{"compound": "tetragonal Ag2SiTe4Zn", "space_group": "I-4, no. 82", "system": "Sb_{Si}, Sb doping level: 20%", "method": "r2SCAN", "net spin moment of the cell [μB]": 1, "largest spin moment on one atom [μB]": 0.115}
{"compound": "Ba3V2O8", "space_group": "R-3m", "system": "Y substituting for V, 1 in 4", "method": "PBEsol", "substitution energy [eV]": 3.86}
{"compound": "ScCoCuIn", "space_group": "F-43m", "system": "(110) surface, 6.6 Å film", "method": "HSE06", "density of states within about 0.2 eV of the Fermi level [states/eV per atom]": 0.277, "spin polarisation near the Fermi level [%]": 28.69, "largest spin moment on one atom [μB]": 1.855}
{"compound": "trigonal PbSeTeZn", "space_group": "P3m1, no. 156", "method": "PET-OMat-S+D3(BJ) (machine-learned potential)", "energy of formation [eV/atom]": -0.25}
{"compound": "Ru2Si", "space_group": "Pnma", "system": "Ag substituting for Si, 1 in 8", "method": "r2SCAN", "lattice constant a [Å]": 5.252, "lattice constant b [Å]": 4.038, "lattice constant c [Å]": 7.501, "mean distance from the doped site to its 10 nearest neighbours [Å]": 2.666, "change in volume per atom [%]": 1.777}
{"compound": "Sr2Ir2GaGe", "space_group": "P4mm", "system": "Zn substituting for Ge, 1 in 4", "method": "r2SCAN", "substitution energy [eV]": 0.98}
{"compound": "MnSn2", "space_group": "I4/mcm", "system": "Lu substituting for Sn, 1 in 16", "method": "PET-OMat-S (machine-learned potential)", "substitution energy [eV]": -0.55}
{"compound": "monoclinic AsGaMg", "space_group": "C2, no. 5", "method": "MACE-MPA-0 (machine-learned potential)", "remark": "doubtful", "volume [Å³/atom]": 23.3}
{"compound": "Co3PdNi6", "space_group": "P21/m", "method": "r2SCAN", "energy of formation [eV/atom]": 0.01}
{"compound": "GaAlP2", "space_group": "R-3m", "system": "(11-20) surface, 3.8 Å film", "method": "r2SCAN", "electron affinity [eV]": 4.41}
{"compound": "hexagonal AgGe2La2Pd(11-20) slab", "space_group": "P-6m2, no. 187", "system": "d_slab = 11.0 Å", "method": "r2SCAN+D3(BJ)+SOC", "remark": "doubtful: it includes the strain energy of another functional's geometry", "surface energy [J/m2]": 1.45}
{"compound": "rhombohedral Al4CoRhRu2", "space_group": "R3m, no. 160", "method": "HSE06", "remark": "doubtful: it includes the strain energy of another functional's geometry", "energy of formation [eV/atom]": -0.92}
{"compound": "orthorhombic GeLaPd3", "space_group": "Imma, no. 74", "method": "HSE06", "calculated band gap [eV]": 0.00}
{"compound": "orthorhombic F4H2Sr", "space_group": "Fddd, no. 70", "method": "r2SCAN", "energy of formation [eV/atom]": -2.82}
{"compound": "hilgardite-1A (B5Ca2ClH2O10)", "space_group": "P1, no. 1", "method": "PBEsol", "calculated widest gap near the Fermi level [eV]": 5.044, "calculated gap between filled and empty levels [eV]": 5.044}
{"compound": "tetragonal HfIr3Sc2(110) slab", "space_group": "P4/mmm, no. 123", "system": "d_slab = 8.8 Å", "method": "vdW-DF3-opt2", "remark": "doubtful: it includes the strain energy of another functional's geometry", "surface energy [J/m2]": 2.09}